Simulation summary

Formula	Space group	Case	Method	Remark	Result
SnRaCl3F3	P1, no. 1	-	HSE06+BSE	-	ground-state direct-exciton binding energy 1.946 eV; photon energy of the first optically allowed exciton resonance 3.878 eV; refractive index at λ = 589 nm from the Bethe–Salpeter equation 1.736
VZrI6	P-31m, no. 162	-	HSE06+D3(BJ)	not the ground state	theoretical band-gap energy 1.45 eV
Ru5CoTa2	I4/mmm, no. 139	-	DFT-LDA	-	E_f -0.17 eV atom⁻¹
Cs2TeCl4I2	I4/mmm	-	DFT (PBEsol)	-	average volume per atom 35.8 Å^3/atom
Ti6Zr3CN2	C2/m, no. 12	under biaxial strain of +2.4% in the (001) plane, other dimensions fixed	PET-MAD-S 1.6 (machine-learned potential)	-	ΔE vs. the undeformed cell 16.60 meV per atom; average in-plane normal stress (+ tensile, − compressive) 6.974 GPa
VRb2Cl3F	Immm, no. 71	-	hybrid DFT (HSE06)	not the ground state	theoretical band-gap energy 3.23 eV
Sr2SnS3Se	Ama2	-	MACE-MPA-0 (machine-learned potential)	without LO-TO splitting	highest phonon wavenumber at q = 0 (without LO–TO splitting) 337 1/cm
RhIrTi4	P4/mmm, no. 123	-	MACE-MPA-0 (machine-learned potential)	-	lowest Γ-point phonon frequency excluding acoustic modes (imaginary reported as negative) 95.41 1/cm